Formula & Symmetry & System & Method & Remark & Result \\
\hline
wurtzite aluminum arsenide(11-20) & P63mc & slab thickness = 10.0 Å & DFT (PBEsol) & - & surface formation energy 0.74 J/m² \\
LaZrNi2Ge2 & P-3m1 & neutral Ge vacancy defect (VGe), 24-atom supercell, elemental reference states & hybrid DFT (HSE06) & doubtful: it includes the strain energy of another functional's geometry & formation enthalpy 3.34 eV \\